Formula  System  Method  Remark  Result
fluorinated (110) surface of rutile SnO₂, with initial terminal and bridging F coverages of 4.7 and 4.7 nm⁻², respectively, after substituting 2 F for each of 4.7 O per nm²  1.29 nm² slab cell  r2SCAN+rVV10  a rebuilt layer, which a real surface needn't reach; sensitive to the slab's thickness  ⟨q_Bader⟩, added F, CN_Sn = 1 -0.69 e; average F–Sn distance for added F with 1 bonded Sn neighbours 1.891 angstrom
CO2 adsorbed on amorphous Si3N4 with 4.3 NH2 and 4.3 NH per nm²  coverage 0.86 per nm², reacted: CH2NO2 (with NH2 from the surface, on Si)  ωB97M-V//r2SCAN+rVV10  not checked against measurements; one small patch, and a learned potential made the glass; the surface is metastable, as it has a lower form; other products may be lower  reaction energy for chemisorption from the gas, with reaction at the surface (negative = exothermic) -0.78 eV
HCl(ads) → Cl(ads) + H(ads) on Mo(110) with 5.3 Cl atoms per nm² preadsorbed  slab cell with a surface area of 1.12 nm²  rev-vdW-DF2  not checked against measurements; an adsorbed state may be short-lived; the layer rearranges into a higher form than its reference, and a lower one may exist  reaction energy at infinite separation of the adsorbed species -1.90 eV
bond cleavage in adsorbed SiCl₃N(C(CH₃)(NCH(CH₃)₂))(CH(CH₃)₂) yielding the adsorbates iPr-amd and SiCl₃ on silicon-terminated CoSi₂(111)  iPr-amd: N,N'-diisopropylacetamidinate  optB88-vdW//rev-vdW-DF2  the same calculation in rev-vdW-DF2 missed its lab check; a lower, chelated state may have been missed; a lower path, on which other bonds change too, may exist  reaction barrier measured from the adsorbed reactant 2.21 eV
amorphous In-Ga-Zn-O (In:Ga:Zn = 2:1:2)  In atom (neighbours O at 2.09, 2.18, 2.20, 2.20 and 2.22 Å; nearest metal Zn at 3.05 Å; 4.85 Å from the defect) at an O vacancy (charge +1; the missing O was bonded to 2 In and 2 Zn; nearest metals Zn at 1.8 Å, Zn at 1.9 Å, In at 2.2 Å, In at 2.6 Å and Ga at 3.3 Å)  LAK on r2SCAN geometries  a learned potential made the glass; it may ionize in a larger cell; this form is never the stable one in HSE06  s-orbital spin population in the atom's PAW sphere 0.002 electrons; p-orbital spin population in the atom's PAW sphere 0.000 electrons; l = 2 spin population in the atom's PAW augmentation sphere 0.000 electrons
Mo₂N(001) slab (β phase, Mo/N termination) with MoO₂Br₂ adsorbed  -  optB88-vdW//rev-vdW-DF2  the same calculation in rev-vdW-DF2 missed its lab check on binding energies  harmonic Gibbs free energy of adsorption at 10 Pa and 200 °C -4.03 eV; harmonic Gibbs free energy of adsorption at 10 Pa and 300 °C -3.73 eV; harmonic Gibbs free energy of adsorption at 10 Pa and 400 °C -3.43 eV
a Si vacancy near the interface of SiO2 on the polar faces of 4H-SiC  6.4 Å into the 4H-SiC from interface 2, the C face, (000-1), of 4H-SiC against SiO2, at a site bonded to 4 C  HSE06  one site in one model; the defect moves or rebonds away from this site; this method missed its lab check  +2/+1 CTL referenced to the 4H-SiC VBM 1.29 eV; depth of the +2/+1 charge transition level below the conduction band edge of 4H-SiC 1.85 eV; +2/+1 CTL referenced to the VBM of amorphous SiO₂ 3.74 eV; (+2/+1) charge transition level below the CBM of amorphous SiO₂ 3.73 eV; +1/-1 CTL referenced to the 4H-SiC VBM 2.10 eV; depth of the +1/-1 charge transition level below the conduction band edge of 4H-SiC 1.04 eV
one excess Be atom in hydrogenated a-SiCN at 39 at.% H  E_F halfway between the valence and conduction band edges  DD-PBE0 on r2SCAN geometries  not checked against measurements; the glass is a bond-switching model; no lower charge was tried  minimum-energy charge state q 0.00 e
isolated Al⁰–Mo⁰ atom pair  lowest-energy electronic state found  scalar-relativistic r2SCAN  -  energy of the highest occupied orbital at an internuclear distance of 0.5 Å -4.32 eV; energy of the highest occupied orbital at an internuclear distance of 0.6 Å -3.72 eV; energy of the highest occupied orbital at an internuclear distance of 0.7 Å -3.79 eV; energy of the highest occupied orbital at an internuclear distance of 0.8 Å -3.48 eV; energy of the highest occupied orbital at an internuclear distance of 0.9 Å -3.81 eV; energy of the highest occupied orbital at an internuclear distance of 1 Å -4.23 eV
gaseous YF  name: yttrium monofluoride  ωB97X-D3(BJ)  -  ZPE 0.039 eV; ω_harm 628 cm-1
amorphous InGaZnO4 (cooled at 270 K/ps)  In atom (bonded to 5 O; 3.91 Å from the defect) at an O vacancy holding one H (charge -1; as H on metal; the missing O was bonded to 1 In, 1 Ga and 1 Zn; nearest metals Zn at 1.5 Å, Ga at 2.0 Å, In at 2.8 Å, In at 3.2 Å and Ga at 3.3 Å)  HSE06 on r2SCAN geometries  such values missed their lab check, which had only other elements; a learned potential made the glass; it may ionize in a larger cell; metals trap two of the electrons, and in HSE06 such forms are almost never as stable as charge +1  QCC C_Q for In-115 -264 MHz
gaseous Nb(SH)2  name: bis(sulfanyl)niobium  binary-encounter-Bethe (BEB) theory on Hartree-Fock orbitals with an ωB97M-V threshold  not checked against measurements; Hartree-Fock's electronic state may differ from DFT's  ionization rate constant K_iz for Maxwellian electrons at T_e = 2 eV 7.8e-16 m³/s; ionization rate constant K_iz for Maxwellian electrons at T_e = 3 eV 5.1e-15 m³/s; ionization rate constant K_iz for Maxwellian electrons at T_e = 5 eV 2.7e-14 m³/s; ionization rate constant K_iz for Maxwellian electrons at T_e = 10 eV 1.2e-13 m³/s